HISS+SOC gives tetragonal lithium orthoniobate (space group #139) (pressure: 6 GPa) a calculated minimum direct band gap of 3.460 eV. HSE06+D3(BJ) gives trigonal S1 Se1 Sn2 Te2 (space group #156) a volume per atom of 26.1 Å³ per atom. r²SCAN gives trigonal Cs6 O1 Te2 (space group #164) a volume per atom of 43.3 Å³ per atom. GGA-PBEsol predicts that CdO (space group Fm-3m) has a ΔEf of -1.08 eV atom⁻¹. As measured, it has a formation enthalpy of -60.86 kcal/mol (cubic, 298 K). GGA-PBEsol gives monoclinic Ga4 O8 Ti1 (space group #12) a calculated E_gap of 2.54 eV. r2SCAN+SOC gives CsNa2SbSeS3 (space group Cm) a volume per atom of 30.9 Å³ per atom. SCAN gives cubic Li1 Os1 Si1 Ta1 (space group #216) a ΔEf of -0.56 eV atom⁻¹. GGA-PBEsol gives monoclinic Ag1 Au2 Lu3 Pd6 (space group #12) a volume per atom of 16.8 Å³ per atom.